Simulation summary

| crystal | space group | case | method | remark | result |
|---|---|---|---|---|---|
| Cu6PtTe6 | P-31m | - | r2SCAN+rVV10 | - | theoretical E_g 0.00 eV |
| ordered NiCuGa0.25Al1.75 | P-43m | - | r²SCAN | - | atomic volume 12.3 Å³ per atom |
| Ru8Cu | P-3m1 | - | r²SCAN | - | ρ 12.04 g cm⁻³; formation energy ΔE_cp relative to the most competing phases 37 meV atom⁻¹; E_coh per atom 5.99 eV/atom; electronic density of states at the Fermi level N(E_F) 0.77 per eV per atom |
| Cs2Sr3Ti4O11F2 | Fmm2 | - | HSE | - | theoretical direct band gap 3.18 eV |
| Ca2OSe | Pmmm | - | the study of doping limits (r2SCAN, against HSE06's band edges) | - | E_F − E_V at the p-type doping limit -0.57 eV; n-type doping limit (E_CBM − E_F) -0.71 eV |
| ZrAs | R3m | - | GGA-PBEsol | - | bulk modulus B_0 129 GPa |
| Pt3AsTe2 | Cmcm | (100) surface | r²SCAN | - | E_surf 0.17 J m-2 |
| B-Nb2O5 | C2/c | - | PBEsol, with faces that a learned potential relaxed and DFT didn't | - | 5 nm particle formation energy from slabs optimized with a machine learning potential rather than DFT -2.595 eV/atom |
| LiCaLu31O46 | P1 | - | r²SCAN | - | formation energy per atom -3.71 eV/atom |
| La3TaS7 | P63mc | - | r²SCAN | - | ρ 4.91 g cm⁻³; E_coh per atom 5.71 eV/atom |
| TlScTeO6 | P321 | - | r²SCAN | - | bulk modulus B_0 148 GPa |
| Ba2SrLaRu2Ta2O12 | P42/nnm | - | r²SCAN | the magnetic order is undecided | maximum atomic magnetic moment μ_max 0.32 μ_B; magnetisation μ_0M 0.04 T; magnitude of the spin polarization at the Fermi level 100 %; energy change from FM to the most stable non-FM ordering 2.5 meV per magnetic atom |
| LiAl2TaW2N6 | Cmc2_1 | - | r²SCAN | - | atomic volume 10.1 Å³ per atom |
| Li6AcSb3 | R-3m | - | r2SCAN+rVV10 | - | bulk modulus B_0 40 GPa |
| scheelite-type YVO4 | - | - | r²SCAN | - | total magnetic moment per atom 0.00 Bohr magnetons per atom |
| Ca3GeSe3S | R3m | - | r2SCAN+rVV10 | - | shallow-donor binding energy in the hydrogenic effective-mass approximation 2.7 meV; hydrogenic donor radius 50.8 Å; ε_static (point-charge screening) 58.4 |
| Bi3O3(AsO4) | R3m | - | DD-r2SCANH with spin-orbit coupling | - | minimum direct energy gap less the fundamental gap with the dielectric-dependent hybrid DD-r²SCANH 0.12 eV |
| Tb2Fe2NiSi5 | Ibam | (101) face | r²SCAN | - | workfunction 3.92 eV |
| BiScO3 | Pnma | - | HSE | - | theoretical direct band gap 3.82 eV; bandgap calculated with spin–orbit coupling (SOC) 3.48 eV |
| KGd3O4Br2 | P4/mmm | - | r2SCAN+rVV10 | the magnetic order is undecided | total magnetic moment per atom 0.70 Bohr magnetons per atom |
| MgGa2Se4 | C2/m | - | r2SCAN+rVV10 | - | ρ 4.54 g cm⁻³; E_coh per atom 3.53 eV/atom |
| ordered CuSe0.5S0.5 | P-4m2 | - | r²SCAN | - | formation energy per atom -0.24 eV/atom |
| Mn3Fe2Ge2Si | Cmcm | - | r²SCAN | - | formation energy per atom -0.21 eV/atom |
| MnGeTe2 | R-3m | - | r²SCAN | - | maximum atomic magnetic moment μ_max 4.42 μ_B; magnetisation μ_0M 0.00 T; energy change from FM to the most stable non-FM ordering -30 meV per magnetic atom |